Simulation summary

Q: What does DFT-HSE06 give for Pd8SbSe2 (space group C2/m, No. 12)?
A: The density of states within about 0.4 eV of the Fermi energy is 0.376 states/eV per atom.

Task: estimate the DFT-HSE06 result for gold-site platinum in CaY2Au2CuIn3 (space group Cm, No. 8) (site fraction 1/6).
Answer: density of states within about 0.4 eV of the Fermi energy 0.409 states/eV per atom

Q: What does DFT-PBEsol give for a neutral iron vacancy defect (site 2 of 4) in Fe15Si (space group Pm-3m, No. 221) (periodic cell with 32 atoms)?
A: The density of states within about 0.4 eV of the Fermi energy is 1.003 states/eV per atom, the near-EF spin polarization is 14.32 %, the total spin magnetic moment of the cell is 60.26 Bohr magnetons and the largest on-site spin moment is 2.330 Bohr magnetons.

Task: estimate the DFT-HSE06 result for Sc7Ge2Te2 (space group Imm2).
Answer: density of states within about 0.4 eV of the Fermi energy 0.622 states/eV per atom

Q: What does DFT-r2SCAN give for Mn substituting for Hf in rock-salt HfN (space group Fm-3m) (6.25% Mn) (remark: doubtful: the run may have ended in a false, metastable or unconverged electronic or spin state)?
A: The density of states within about 0.4 eV of the Fermi energy is 0.314 states/eV per atom, the total spin magnetic moment of the cell is 0.005 Bohr magnetons and the largest on-site spin moment is 0.003 Bohr magnetons.

Q: What does DFT-PBEsol give for Ti5Ga2N3 (space group R-3m, No. 166)?
A: The density of states within about 0.4 eV of the Fermi energy is 0.459 states/eV per atom, the GH is 124.6 GPa, the E_Hill is 305.4 GPa, the elastic stiffness c11 is 345.6 GPa, the elastic stiffness c12 is 86.96 GPa and the elastic stiffness c13 is 120.2 GPa.

Q: What does v2-sregTM give for A15 Ta3Au?
A: The density of states within about 0.4 eV of the Fermi energy is 1.117 states/eV per atom.

Task: estimate the DFT (LDA) result for La2AgGa10 (space group C2/m, No. 12).
Answer: density of states within about 0.4 eV of the Fermi energy 0.301 states/eV per atom

Task: estimate the r2SCAN+D3(BJ) result for a neutral selenium vacancy defect (site 4 of 7) in ordered PtS0.25Se1.75 (space group P3m1, No. 156) (periodic cell with 36 atoms).
Answer: density of states within about 0.4 eV of the Fermi energy 0.217 states/eV per atom

Q: What does DFT-r2SCAN give for a neutral platinum vacancy defect (site 1 of 3) in Mg2Pt4AlSi3 (space group P-4m2, No. 115) (periodic cell with 40 atoms)?
A: The density of states within about 0.4 eV of the Fermi energy is 0.395 states/eV per atom.

Q: What does LAK give for MoIr3 (space group P63/mmc, No. 194)?
A: The density of states within about 0.4 eV of the Fermi energy is 0.587 states/eV per atom.

Q: What does DFT-PBEsol give for a neutral potassium vacancy defect (16-fold site) in K8Na3Tl13 (space group R-3m, No. 166) (periodic cell with 24 atoms) (remark: doubtful: the average over energy may be far from the value at the Fermi level itself, and can even change the other way)?
A: The density of states within about 0.4 eV of the Fermi energy is 0.508 states/eV per atom.